DFT results

According to r2SCAN+D3(BJ)-ATM, ordered K₀.₅Li₀.₅TaO₃ in R3 (remark: doubtful) has a direction-averaged hole mass m_h (harmonic mean) of 1.977 m₀.
At the revTPSS level, ordered Cd₀.₂₅Hg₀.₂₅Zn₀.₅S in P3m1 (SL with (m, n) = (1, 1)) shows a direction-averaged hole mass m_h (harmonic mean) of 0.385 m₀.
According to rSCAN, ordered Mo₀.₅W₀.₅SSe₀.₇₅Te₀.₂₅ in Pm (SL with (m, n) = (2, 2)) has a direction-averaged hole mass m_h (harmonic mean) of 0.907 m₀.
According to LDA, 2H-aluminum phosphide has a direction-averaged hole mass m_h (harmonic mean) of 0.428 m₀.
According to GGA-PBEsol, ordered Sc₀.₂₅In₀.₅Ga₀.₂₅N in R3̄m has a direction-averaged hole mass m_h (harmonic mean) of 0.442 m₀.
According to GGA-PBE, ordered AlSb₀.₅As₀.₅ in P4̄m2 (SL with (m, n) = (1, 1)) has a direction-averaged hole mass m_h (harmonic mean) of 0.178 m₀, an isotropic shear modulus μ (Hill approximation) of 33.55 GPa and a Young's modulus (Voigt–Reuss–Hill average) of 84.21 GPa.
At the r²SCAN level, Mg₆SSe₅ in Cm (remark: doubtful) shows a direction-averaged hole mass m_h (harmonic mean) of 0.604 m₀.
At the r²SCAN level, CsSnCl2Br in P4/mmm shows a direction-averaged hole mass m_h (harmonic mean) of 0.084 m₀.
According to GGA-PBEsol, half-Heusler HfPdSn has a direction-averaged hole mass m_h (harmonic mean) of 0.507 m₀.
According to GGA-PBEsol, MgCdHg₄Se₆ in C2 (SL with (m, n) = (1, 1)) has a direction-averaged hole mass m_h (harmonic mean) of 0.603 m₀.
According to GGA-PBEsol, ordered Ga₀.₅Al₀.₅Sb in Cm has a direction-averaged hole mass m_h (harmonic mean) of 0.101 m₀.
According to r²SCAN, ordered Ba₀.₅Sr₀.₅TiO₃ in P4/mmm (SL with (m, n) = (1, 1)) (remark: doubtful) has a direction-averaged hole mass m_h (harmonic mean) of 1.180 m₀.
According to GGA-PBEsol, InScGaAlO₆ in R3 (SL with (m, n) = (1, 1)) has a direction-averaged hole mass m_h (harmonic mean) of 1.626 m₀.
According to GGA-PBEsol, ordered Al₀.₅Ga₀.₅P₀.₅As₀.₅ in Pmm2 (SL with (m, n) = (1, 1)) has a direction-averaged hole mass m_h (harmonic mean) of 0.212 m₀.
At the rSCAN level, ordered Cs₀.₅K₀.₅AlF₄ in P4̄m2 (SL with (m, n) = (2, 2)) shows a direction-averaged hole mass m_h (harmonic mean) of 5.334 m₀.
According to r2SCAN+rVV10, ordered Sn₀.₅Ge₀.₅Se₀.₅Te₀.₅ in Pm has a direction-averaged hole mass m_h (harmonic mean) of 0.351 m₀.
According to LDA, B₄AsPSb₂ in R3m (SL with (m, n) = (1, 1)) has a direction-averaged hole mass m_h (harmonic mean) of 0.241 m₀.
According to GGA-PBEsol, MgZnPI in Pc (SL with (m, n) = (2, 2)) (remark: doubtful) has a direction-averaged hole mass m_h (harmonic mean) of 0.317 m₀.
At the GGA-PBE level, cubic strontium titanate (remark: doubtful) shows a direction-averaged hole mass m_h (harmonic mean) of 1.121 m₀.
At the GGA-PBEsol level, ordered Mg₀.₅Zn₀.₅Sn₀.₅Si₀.₅O₃ in R3 (SL with (m, n) = (1, 1)) (remark: doubtful) shows a direction-averaged hole mass m_h (harmonic mean) of 2.137 m₀.
At the WC level, ScGaO₃ in P6₃/mmc shows a direction-averaged hole mass m_h (harmonic mean) of 1.066 m₀.
At the GGA-PBEsol level, LiScSeS in P3m1 (SL with (m, n) = (4, 4)) shows a direction-averaged hole mass m_h (harmonic mean) of 0.774 m₀.
At the r²SCAN level, Sr2ZrTiO6 in P4/mmm (1 + 1 superlattice) (remark: doubtful) shows a direction-averaged hole mass m_h (harmonic mean) of 1.297 m₀.
At the GGA-PBE level, paraelectric lithium tantalate shows a direction-averaged hole mass m_h (harmonic mean) of 1.780 m₀.
At the mBJ level, ZrPtGe in F4̄3m shows a direction-averaged hole mass m_h (harmonic mean) of 0.405 m₀.
According to GLLB-SC, GaAlP2 in P-4m2 has a direction-averaged hole mass m_h (harmonic mean) of 0.319 m₀.
At the GGA-PBE level, Zn4TeSeS2 in P-4m2 (2 + 2 superlattice) (remark: doubtful) shows a direction-averaged hole mass m_h (harmonic mean) of 0.311 m₀.
At the LDA level, WSeS (tungsten sulfoselenide) in P3̄m1 (SL with (m, n) = (2, 2)) shows a direction-averaged hole mass m_h (harmonic mean) of 0.772 m₀.
According to PBE+D3, In₄AlGaN₆ in Pc (SL with (m, n) = (2, 2)) (remark: doubtful: the gap is so narrow that the bands may be inverted) has a direction-averaged hole mass m_h (harmonic mean) of 0.103 m₀.
At the GGA-PBEsol level, ordered Cd₀.₅Hg₀.₅S in Pmn2₁ (remark: doubtful: the gap is so narrow that the bands may be inverted) shows a direction-averaged hole mass m_h (harmonic mean) of 0.091 m₀.
According to PBE+D3(BJ), ordered Cs₀.₅Rb₀.₅SnBr₃ in P4/mmm (SL with (m, n) = (1, 1)) has a direction-averaged hole mass m_h (harmonic mean) of 0.040 m₀.
According to LDA+SOC, rock-salt cesium chloride in Fm3̄m (remark: doubtful) has a direction-averaged hole mass m_h (harmonic mean) of 1.649 m₀.